| crystal | symmetry | system | method | result |
|---|---|---|---|---|
| ordered Hf0.875Ti0.125O2 | P1, no. 1 | - | r2SCANh | computed energy gap including spin-orbit interaction 4.42 eV; crystal density 9.83 g cm⁻³; energy above the convex hull of competing phases 39 meV atom⁻¹ |
| BeMgP4Sn2 | I-4, no. 82 | - | a thermal average over PBEsol's bands (fitted to HSE06's, with spin-orbit coupling) | hole conductivity effective mass (HSE06 bands) 0.561 m_0 |
| Ca2Hf7O16 | R-3, no. 148 | temperature: 300, grain: 20 | Boltzmann equation in PET-MAD, on a structure that the potential relaxed and DFT didn't | average lattice thermal conductivity at room temperature for a grain size of 20 nm (BTE, machine-learning potential) 2.31 W m-1 K-1 |
| Rh3Cu | I4/mmm | - | r²SCAN | average volume per atom 13.2 Å3/atom |
| PrMn2Si2 | I4/mmm | (103) surface | r²SCAN | E_vac − EF 3.69 eV |
| Ag2CdGeS4 | Pmn21 | - | r2SCAN+rVV10 | magnetic moment 0.00 Bohr magnetons per atom |
| CsSmCdSe3 | Cmcm | - | r2SCAN+rVV10 | maximum directional lattice thermal conductivity at room temperature from the Boltzmann transport equation with r2SCAN 1.88 W m-1 K-1 |
| RbS4Y3 | R-3m, no. 166 | (01-18) surface | r²SCAN | E_vac − EF 2.12 eV |